Task: estimate the r2SCAN result for an O vacancy near the interface of a SiO₂ layer on the polar faces of GaN (interface 2 between GaN (N face, (0001̄)) and amorphous SiO₂, 2.7 Å into the SiO₂, 2 Si nearest neighbours) (remark: one site in one model; one charge is only metastable; not converged with the cell's size; the same calculation in HSE06 missed its lab check).
Answer: +2/+1 trap level above the GaN valence band edge 3.33 eV and +2/0 trap level above the GaN valence band edge 2.64 eV